Computed values

removal of one chlorine atom from an isolated HfF₂Cl₂ molecule to leave HfF₂Cl | CCSD(T)//ωB97X-D3(BJ) (remark: not checked against measurements) | 0 K bond dissociation energy: 5.25 eV
*PH₃ → *PH₂ + *H on the Ni/Si-terminated NiSi(111) facet | r2SCAN+rVV10//rev-vdW-DF2 (remark: not checked against measurements) | ΔE_rxn (species adsorbed separately): -1.05 eV
lone Mo ad-atom on Ru(101̄0) | RPBE (remark: the same calculation in r2SCAN+rVV10 missed its lab check on metal adatoms; the program warned about an electronic state; the slab's magnetism may be an artefact) | E_b of the adatom relative to the free atom (negative = bound): -4.952 eV
an isolated pair of neutral As and In atoms, lowest electronic state found, positive if the In end is positive | scalar-relativistic r2SCAN | dipole moment with the atoms 0.3 Å apart: -1.16 D | dipole moment with the atoms 0.35 Å apart: -1.35 D | dipole moment with the atoms 0.4 Å apart: -2.20 D | dipole moment with the atoms 0.45 Å apart: -2.16 D | dipole moment with the atoms 0.5 Å apart: -2.17 D | dipole moment with the atoms 0.6 Å apart: 1.23 D
*CH₂CHNH₂ → *CH₂CHNH + *H on the Al/Ni-terminated NiAl(110) facet | harmonic transition-state theory on r2SCAN+rVV10//rev-vdW-DF2 (remark: the same calculation in rev-vdW-DF2 missed its lab check on barriers) | log10 of the forward rate coefficient in s⁻¹ at 200 °C: 5.5 | log10 of the forward rate coefficient in s⁻¹ at 300 °C: 6.8 | log10 of the forward rate coefficient in s⁻¹ at 400 °C: 7.7 | 300 °C reverse rate constant per site at unit coverages, log10(k/s⁻¹): 3.3 | log10 of the reactive sticking coefficient at 300 °C: -2.0
(111) surface of silicon with one F atop every top-layer Si atom, etch step (*Si)3Si• + CF3I(g) → (*Si)3SiI + CF3(g) (the dangling bond taking I from CF3I), 1.15 nm² supercell | HSE06-D3(BJ)//r2SCAN+rVV10 with a CCSD(T) cluster correction (remark: not checked against measurements) | E_ads of the reactant prior to reaction (more negative = stronger binding): -0.35 eV | energy of reaction between the separated reactants and the separated products: -0.67 eV | reaction energy before product desorption, relative to the separated reactants: -0.77 eV | desorption energy of the product molecule: 0.10 eV
aqueous conversion of [MnF3(H2O)3]⁻ (distorted octahedral, sextet) to [MnF3(H2O)2]⁻ (trigonal bipyramidal, sextet), equation balanced using liquid H2O | ωB97M-V/SMD//B3LYP-D4 with no outer waters (remark: not checked against measurements) | change in standard Gibbs free energy at 25 °C: -14.1 kJ/mol
amorphous SiO₂ surface bearing 4.1 OH groups per nm², bis(ethylcyclopentadienyl)ruthenium adsorbed on a full inhibitor layer of 1,2,4-triazole (bound by triazole + OH* → C2H2N3* + H2O; 3.4 per nm²), surface cell area 1.45 nm² | transition-state theory on ωB97M-V//r2SCAN+rVV10 (remark: not checked against measurements; one patch of a glass that a learned potential made; the slab has a lower form; with estimated vibrations) | Arrhenius parameter E_a of molecular desorption at 250 °C: 0.78 eV | log10(k_des/s⁻¹) for molecular desorption at 150 °C: 8.9 | log10(k_des/s⁻¹) for molecular desorption at 250 °C: 10.7 | log10(k_des/s⁻¹) for molecular desorption at 350 °C: 11.9
S substituting for Al at the metastable form of the coincidence interface of IrAl(110) with O-terminated α-quartz SiO2(0001), one solute atom per 1.27 nm², matched at 10:6 surface cells, rotated by 0°, SiO2 strained by 1.4% and -0.6% | r²SCAN (remark: this method missed its lab check; an idealized interface, with no sites tried inside the SiO2; the partner has distorted; the clean interface may be only metastable; the host has moments that may be an artifact; the conductor would break within itself first; the fracture surfaces are metastable; the bare oxygen-rich face may have a lower form) | free-surface minus interface segregation energy per solute atom (Rice-Wang, negative = embrittling), with the solute on the IrAl fracture surface: -2.71 eV | W_sep(segregated) − W_sep(clean) per unit area, solute on the IrAl fracture surface: -0.34 J m⁻²
gas-phase dissociative ionization e⁻ + SiBr(NMe2)3 → Si(NMe2)3⁺ + Br + 2 e⁻ | PBE0-D3(BJ)//ωB97X-D3(BJ) (remark: not checked against measurements) | minimum energy thermochemically required for the reaction at 0 K: 9.29 eV
H_O in a-GaZnO (Ga:Zn = 1:1), one H–Ga bond (1.65 Å) and one H–Zn bond (1.84 Å), first O neighbour of H at 2.63 Å, defect in the -1 charge state | r²SCAN (remark: a learned potential made the glass; this method's wavenumbers just missed their lab check) | maximum harmonic vibrational wavenumber of H: 1578 1/cm | Bader charge of H: -0.50 e
Ge, V_Ge-Hᵢ, μ_tot(q = -2) = 1 μB, μ_tot(q = -3) = 0 μB | r²SCAN (remark: less sure for a partly filled level; one charge would lose its carrier to a band; depends on the cell's size; such values missed their lab check) | E(q = -2, R_eq of q = -3) − E(q = -2, R_eq of q = -2): 0.04 eV | Huang–Rhys factor in charge state -2, starting from the geometry of charge state -3: 2.6 | 1D effective phonon energy ħΩ, charge -2, -2/-3 CCD: 14 meV | E(q = -3, R_eq of q = -2) − E(q = -3, R_eq of q = -3): 0.04 eV | Huang–Rhys factor in charge state -3, starting from the geometry of charge state -2: 3.0 | 1D effective phonon energy ħΩ, charge -3, -2/-3 CCD: 15 meV
Ag_6/1T-HfS₂ (monolayer), putative global minimum, unreacted with the surface | rev-vdW-DF2 (remark: the same calculation in r2SCAN+rVV10 missed its lab check) | island binding energy per atom with respect to well-separated adatoms (> 0 if bound): 0.50 eV | E_(N−1) + E_1 − E_N (adsorbed clusters and isolated adatom): 0.82 eV | per-atom energy with the bulk metal as zero: 0.96 eV | average energy per atom needed to remove all atoms of the cluster from the surface to vacuum as free atoms: 1.81 eV | energy required to break up into separate 4- and 2-atom clusters on the surface: 1.42 eV | energy required to break up into separate 3- and 3-atom clusters on the surface: 0.66 eV
wurtzite AlN (P63mc), Se on N's site, charge +1, no free-carrier scattering, 1e20 defects/cm³ | r2SCAN + T-matrix and Boltzmann transport (remark: this method missed its lab check on dopants that give free carriers; the defect's scattering is probably a little low) | mean phonon-defect scattering rate τ⁻¹ at a frequency of 2 THz: 1.4 ns⁻¹ | mean phonon-defect scattering rate τ⁻¹ at a frequency of 3 THz: 20 ns⁻¹ | mean phonon-defect scattering rate τ⁻¹ at a frequency of 4 THz: 300 ns⁻¹ | mean phonon-defect scattering rate τ⁻¹ at a frequency of 6 THz: 100 ns⁻¹ | mean phonon-defect scattering rate τ⁻¹ at a frequency of 8 THz: 110 ns⁻¹ | mean phonon-defect scattering rate τ⁻¹ at a frequency of 12 THz: 140 ns⁻¹
amorphous HfO₂ bearing 6.7 OH groups per square nanometer, F atom (bonded to Xe, and to Hf of the surface) of intact adsorbed XeF2, adsorbed at a surface density of 0.84 × 10¹⁴ per cm² | PBEsol ΔSCF on r2SCAN+rVV10 geometries (remark: not checked against measurements; one small patch, and a learned potential made the glass; at best metastable, as a reacted form is lower; less sure, as electrons probably drifted into a level that the hole pulls down) | F 1s core-electron binding energy shift (ΔCEBE) relative to F bound to Xe in an isolated XeF₂ molecule: -1.31 eV
SiCl₂N(CH₃)₂* → SiClN(CH₃)₂* + Cl* on Si-terminated TiSi(210) (b < c < a) | RPBE//rev-vdW-DF2 (remark: not checked against measurements) | ΔE_rxn (species adsorbed separately): -0.32 eV
Al on free-standing divacancy graphene, at its adsorption site | r2SCAN+rVV10 (remark: this method missed its lab check) | perpendicular distance from the mid-plane of the sheet: 2.07 angstrom
the gas-phase silylation Ti(CH3)Cl3 + SiH4 → Ti(SiH3)Cl3 + CH4 | ωB97M-V//ωB97X-D3(BJ) | transmission coefficient κ (Eckart tunneling, highest TS, 100 °C): 2.1 | transmission coefficient κ (Eckart tunneling, highest TS, 200 °C): 1.6 | transmission coefficient κ (Eckart tunneling, highest TS, 300 °C): 1.4 | transmission coefficient κ (Eckart tunneling, highest TS, 400 °C): 1.2
amorphous Ta2O5 with 4.7 OH per nm², reaction O-H* + MoO2Cl2 → O-MoO2Cl* + HCl, 1.27 nm² cell | optB88-vdW//r2SCAN+rVV10 (remark: r2SCAN+rVV10 missed its lab check on barriers; a higher saddle may lie on the way; a lower path may exist; a proton moves first, over the path's highest saddle; one patch of a glass that a learned potential made; other bonds change too; the slab has a lower form) | transition-state energy (relative to the separated reactants, after a proton's move): -1.25 eV
I⁻ + CFBrI dissociation channel of isolated CFBrI₂⁻ | ωB97M-V//ωB97X-D3(BJ) (remark: not checked against measurements) | ΔE_diss(0 K): 0.63 eV
gas-phase reaction C₂H₅Cl⁻ (weakly bound complex) → CH₃CHCl + H⁻, parent molecule: chloroethane | ωB97M-V//ωB97X-D3(BJ) (remark: not checked against measurements) | ΔE_diss(0 K): 3.51 eV
4H-SiC (P63mc), C on Si's site next to interstitial C, 4H polytype, charge -1, Cs symmetry, local vibrational mode: the highest of 2, shared by the defect's C and C | HSE06 at r2SCAN's lattice | harm. freq.: 1352 1/cm
intermediate in the aqueous cleavage of the Si-O bond of Si(OH)3-OSi(OH)3 (a cluster model of SiO2) by acid hydrolysis with H3O⁺, 2 further explicit waters, etchant at 1 mol/L, associative path; at this point: adduct | ωB97M-V/SMD//B3LYP-D4 | Si-O Wiberg bond order (bond to the leaving group): 0.45 | IAO charge on the central Si atom: 1.90 e | leaving-oxygen IAO charge: -0.86 e
W/W₂N/W via interface, bcc (110) on both sides, with ≈10 Å of melt-quenched W₂N, energetically most favorable of 3 small supercell samples, bottom-to-top layer order, in-plane alignment with close-packed rows parallel | r²SCAN (remark: a learned potential made the glass; the film has reacted with the leads) | mean Bader charge of the interlayer's N atoms: -1.53 e | mean Bader charge of the interlayer's W atoms: 0.61 e
gas-phase oxidative addition Pt(CH3)2(cod) + HI → PtH(CH3)2(cod)I, cod: 1,5-cyclooctadiene | ωB97M-V//ωB97X-D3(BJ) (remark: this method missed its lab check on activation energies) | H(TS) − H(separated reactants) at 298 K on the singlet (S = 0) surface: 47.1 kJ/mol
gas-phase reaction Si(OCH3)3(CH2CH2CH3) + SiH(OSiH3)3 → SiH(OCH3)2(CH2CH2CH3) + Si(OCH3)(OSiH3)3, second reactant: a molecular model of a hydride; surface modeled: silica | transition-state theory with Eckart tunneling on ωB97M-V//ωB97X-D3(BJ) (remark: not checked against measurements) | log10 of the reaction efficiency k/k_coll at 100 °C in the high-pressure limit: -19.0 | log10 of the reaction efficiency k/k_coll at 200 °C in the high-pressure limit: -16.7 | log10 of the reaction efficiency k/k_coll at 300 °C in the high-pressure limit: -15.1 | log10 of the reaction efficiency k/k_coll at 400 °C in the high-pressure limit: -13.9
Cl at the Ir(111)/TiN(001) coincidence interface, solute coverage 1 atom per 1.02 nm², 16:11 coincidence cell, 4.3° rotation, TiN strained 3.6% and 0.3% | r²SCAN (remark: this method missed its lab check; an idealized interface, with no sites tried inside the TiN) | Rice-Wang change in cleavage work per impurity atom (negative when embrittling), impurity left on the Ir side of the cleaved interface: -3.92 eV | ΔW_sep (solute on the Ir fracture surface): -0.61 J m⁻²
the reaction ring-C6* → chain-C6* on Si-terminated Mo3Si(110), chain-C6: a chain of bare carbon atoms, ring-C6: a ring of bare carbon atoms | rev-vdW-DF2 | d(C–C) at the saddle point for the bond being cleaved: 2.03 angstrom | imaginary frequency of the transition state (magnitude, rigid slab): 465 1/cm | total net Bader charge of the adsorbed species in the TS geometry: -3.17 e | zero-point energy contribution to the forward activation barrier: -0.06 eV
amorphous InGaZnO4, O atom (bonded to 1 In, 2 Ga and 1 Zn; 2.65 Å from the defect) at an O vacancy holding one H (charge +1; as H on metal; the missing O was bonded to 3 In and 1 Zn; nearest metals Zn at 1.8 Å, In at 2.2 Å, In at 2.3 Å, In at 2.5 Å and Zn at 3.0 Å) | r²SCAN (remark: such values missed their lab check; a learned potential made the glass) | C_Q(¹⁷O): 1.41 MHz | electric field gradient asymmetry parameter: 0.18
Al on the Ti site at the (113) twin boundary in C54 TiSi₂, most stable site, one solute atom per 0.72 nm², with a the shortest axis and c the longest | r²SCAN | minimum Al-Si distance from the solute: 2.52 angstrom | minimum Al-Ti distance from the solute: 3.12 angstrom | Al solute charge from Bader analysis: 1.73 e | Voronoi volume V_V of solute Al: 16.0 Å^3
gas-phase dissociation Se(tBu)Cl → SeCl + tBu | ωB97M-V//ωB97X-D3(BJ) (remark: not checked against measurements) | 0 K bond dissociation energy: 2.50 eV
the reaction CH2CHCHCHCHCHCC* + O* → CHCHCHCHCHCHCC* + OH* on Cu(111) | harmonic transition-state theory on rev-vdW-DF2 (remark: this method missed its lab check on barriers) | log10(k_f/s⁻¹) at 200 °C, per site at unit coverages: 4.3 | log10(k_f/s⁻¹) at 300 °C, per site at unit coverages: 5.8 | log10(k_f/s⁻¹) at 400 °C, per site at unit coverages: 6.8 | 300 °C reverse rate constant per site at unit coverages, log10(k/s⁻¹): 6.3